* hydrogen-covered silicon (001)-2×1 surface containing nonrebonded SB steps, reaction SiH3(g) + H* → SiH4(g) (abstraction by a radical) at a surface Si atom at a step's edge, surface supercell of 4.73 nm²: transition-state theory on HSE06-D3(BJ)//r2SCAN+rVV10 (remark: r2SCAN+rVV10 missed its lab check on barriers; a barrierless path may exist; the surface has already gained unpaired spins) log10 of the surface reaction rate constant in s⁻¹, starting from the adsorbed state, at 400 °C 12.1